First-principles data

When the 99Ru Mössbauer spectrum of Ru6AlSi5 [Immm] is calculated with r²SCAN, the mean isomer shift against Ru metal is -0.44 mm/s.

When the 99Ru Mössbauer spectrum of Mg4Ru2GeSi [P-6m2] is calculated with r²SCAN, the mean isomer shift against Ru metal is -0.23 mm/s.

We ran r²SCAN on the 99Ru Mössbauer spectrum of Ta2NiRu5B2 [P4/mbm] and found that its mean isomer shift against Ru metal is -0.13 mm/s.

When the 99Ru Mössbauer spectrum of Sc6Ru5Ge [Immm] is calculated with r²SCAN, the mean isomer shift against Ru metal is -0.11 mm/s.

When the 99Ru Mössbauer spectrum of La8Ru3Ir2 [C2/m] is calculated with r²SCAN, the mean isomer shift against Ru metal is 0.19 mm/s.

We ran r²SCAN on the 99Ru Mössbauer spectrum of Ca2Ru3Ir2B4 [Fmmm] and found that its mean isomer shift against Ru metal is -0.13 mm/s.

When the 99Ru Mössbauer spectrum of Pr5Ru19P12 [P-62m] is calculated with r²SCAN, the mean isomer shift against Ru metal is -0.42 mm/s.

When the 99Ru Mössbauer spectrum of Ca2Ru7O18 [P-1] is calculated with r²SCAN, the mean isomer shift against Ru metal is -0.08 mm/s.

We ran r²SCAN on the 99Ru Mössbauer spectrum of Nb4MoRu3 [Pmmm] and found that its mean isomer shift against Ru metal is 0.02 mm/s.

We ran r²SCAN on the 99Ru Mössbauer spectrum of Ru3Ir5 [Pmm2] and found that its mean isomer shift against Ru metal is -0.08 mm/s.

We ran r²SCAN on the 99Ru Mössbauer spectrum of Sc4MgRu3 [P4/mmm] and found that its mean isomer shift against Ru metal is -0.08 mm/s.

When the 99Ru Mössbauer spectrum of YbZr2Ru3 [P4/mmm] is calculated with r²SCAN, the mean isomer shift against Ru metal is -0.10 mm/s.

We ran r²SCAN on the 99Ru Mössbauer spectrum of Sc2ZrRu5B2 [P4/mbm] and found that its mean isomer shift against Ru metal is -0.17 mm/s.

We ran r²SCAN on the 99Ru Mössbauer spectrum of V5CoRu6 [Cmmm] and found that its mean isomer shift against Ru metal is 0.04 mm/s.

We ran r²SCAN on the 99Ru Mössbauer spectrum of Zr4Ru5Al [P4/mmm] and found that its mean isomer shift against Ru metal is -0.14 mm/s.

When the 99Ru Mössbauer spectrum of Nb2Ru3Ga [Cmmm] is calculated with r²SCAN, the mean isomer shift against Ru metal is -0.22 mm/s.

We ran r²SCAN on the 99Ru Mössbauer spectrum of La7Ru4C9 [C2/m] and found that its mean isomer shift against Ru metal is 0.12 mm/s.

When the 99Ru Mössbauer spectrum of Sc6Co2Ru [Immm] is calculated with r²SCAN, the mean isomer shift against Ru metal is 0.07 mm/s.

We ran r²SCAN on the 99Ru Mössbauer spectrum of Ru3Rh6Pt2 [P-1] and found that its mean isomer shift against Ru metal is -0.11 mm/s.

We ran r²SCAN on the 99Ru Mössbauer spectrum of Zr2Ru5GeSi2 [P4/mbm] and found that its mean isomer shift against Ru metal is -0.40 mm/s.

When the 99Ru Mössbauer spectrum of Ru3AlGe2 [Cmmm] is calculated with r²SCAN, the mean isomer shift against Ru metal is -0.57 mm/s.

When the 99Ru Mössbauer spectrum of Zr2NbRu5Si2 [P4/mbm] is calculated with r²SCAN, the mean isomer shift against Ru metal is -0.21 mm/s.

When the 99Ru Mössbauer spectrum of ordered Hf2.5Ti0.5Ru2 [P4/mmm] is calculated with r²SCAN, the mean isomer shift against Ru metal is -0.09 mm/s.

When the 99Ru Mössbauer spectrum of Ta3Ru5 [Pbam] is calculated with r²SCAN, the mean isomer shift against Ru metal is -0.08 mm/s.